Calculated properties

According to r2SCAN, La3Pd2Cu3 (space group Cmcm, #63) has a resistivity times mean free path along worst axis of 35.0 ×10⁻¹⁶ Ω m².
According to r2SCAN, PrCuGe2 (space group Cmcm, #63) has a resistivity times mean free path along worst axis of 39.3 ×10⁻¹⁶ Ω m².
According to r2SCAN, AgAl5 (space group Pmmm) has a resistivity times mean free path along worst axis of 8.69 ×10⁻¹⁶ Ω m².
At the r2SCAN level, Mg3Pt2Sn (space group Pmc21, #26) shows a resistivity times mean free path along worst axis of 19.6 ×10⁻¹⁶ Ω m².
At the r2SCAN level, LaScIn (space group P4/nmm, #129) shows a resistivity times mean free path along worst axis of 54.9 ×10⁻¹⁶ Ω m² and a spin polarisation of current of 54 %.
At the r2SCAN level, LaYPt2Ga2 (space group P-3m1, #164) shows a resistivity times mean free path along worst axis of 14.3 ×10⁻¹⁶ Ω m².
At the r2SCAN level, Hf4Zr3In (space group Immm, #71) shows a resistivity times mean free path along worst axis of 25.5 ×10⁻¹⁶ Ω m².
According to r2SCAN, ScPdGe (space group P-62m) has a resistivity times mean free path along worst axis of 18.9 ×10⁻¹⁶ Ω m².
At the r2SCAN level, Ca2RhPd (space group P4/mmm, #123) shows a resistivity times mean free path along worst axis of 17.1 ×10⁻¹⁶ Ω m².
At the r2SCAN level, Ba5SrZn4 (space group P4/mmm) shows a resistivity times mean free path along worst axis of 72.3 ×10⁻¹⁶ Ω m².
At the r2SCAN level, Ta3W5 (space group P4/mmm, #123) shows a resistivity times mean free path along worst axis of 15.0 ×10⁻¹⁶ Ω m².
According to r2SCAN, Ni3Ir (space group Imm2, #44) has a resistivity times mean free path along worst axis of 12.5 ×10⁻¹⁶ Ω m² and a spin polarisation of current of 11 %.
At the r2SCAN level, Hf3N2 (space group R3m, #160) shows a resistivity times mean free path along worst axis of 22.1 ×10⁻¹⁶ Ω m².
At the r2SCAN level, Mg2AgIn (space group Pmm2, #25) shows a resistivity times mean free path along worst axis of 15.2 ×10⁻¹⁶ Ω m².
At the r2SCAN+rVV10 level, Sr3SnBi4 (space group Pmn21, #31) shows a resistivity times mean free path along worst axis of 56.6 ×10⁻¹⁶ Ω m².
At the r2SCAN level, Ag2Zn5 (space group C2/m, #12) shows a resistivity times mean free path along worst axis of 13.8 ×10⁻¹⁶ Ω m².
At the r2SCAN level, Sr2Au5Al3 (space group Ibam, #72) shows a resistivity times mean free path along worst axis of 23.8 ×10⁻¹⁶ Ω m².
According to r2SCAN, Sc3Zr3RuBi2 (space group P-62m, #189) has a resistivity times mean free path along worst axis of 28.3 ×10⁻¹⁶ Ω m².
At the r2SCAN level, Sc4SnGeC (space group Cmcm, #63) shows a resistivity times mean free path along worst axis of 190 ×10⁻¹⁶ Ω m².
According to r2SCAN, NbNi9Al2 (space group P4/mmm, #123) has a resistivity times mean free path along worst axis of 36.6 ×10⁻¹⁶ Ω m² and a spin polarisation of current of 3 %.
At the r2SCAN level, Zr6Co2Rh (space group Immm) shows a resistivity times mean free path along worst axis of 34.1 ×10⁻¹⁶ Ω m².
At the r2SCAN level, La2Rh3Cu (space group R-3m, #166) shows a resistivity times mean free path along worst axis of 16.7 ×10⁻¹⁶ Ω m².
According to r2SCAN+U+rVV10, KSr3Cu4Cl12 (space group R32) has a resistivity times mean free path along worst axis of 453 ×10⁻¹⁶ Ω m² and a spin polarisation of current of -100 %.
At the r2SCAN level, La2CF (space group R3m, #160) shows a resistivity times mean free path along worst axis of 96.6 ×10⁻¹⁶ Ω m².
According to r2SCAN, La2Mg4NiPt (space group Amm2, #38) has a resistivity times mean free path along worst axis of 41.5 ×10⁻¹⁶ Ω m².
At the r2SCAN level, Co5NiPt4 (space group Pmmm, #47) shows a resistivity times mean free path along worst axis of 15.6 ×10⁻¹⁶ Ω m² and a spin polarisation of current of 57 %.
According to r2SCAN, Sc2NiGa8 (space group P4/mmm) has a resistivity times mean free path along worst axis of 24.7 ×10⁻¹⁶ Ω m².
According to r2SCAN, Rh2VSn (space group I4/mmm) has a resistivity times mean free path along worst axis of 73.8 ×10⁻¹⁶ Ω m².
At the r2SCAN level, HfZr12In3 (space group P4/mmm, #123) shows a resistivity times mean free path along worst axis of 25.4 ×10⁻¹⁶ Ω m².
According to r2SCAN, Ca8Mn3N8 (space group C2/m, #12) has a resistivity times mean free path along worst axis of 854 ×10⁻¹⁶ Ω m² and a spin polarisation of current of -100 %.
At the r2SCAN level, TbMn6Sn6 (space group P6/mmm, #191) shows a resistivity times mean free path along worst axis of 25.9 ×10⁻¹⁶ Ω m² and a spin polarisation of current of 42 %.
According to r2SCAN, CaNiIn (space group C2/m, #12) has a resistivity times mean free path along worst axis of 29.1 ×10⁻¹⁶ Ω m².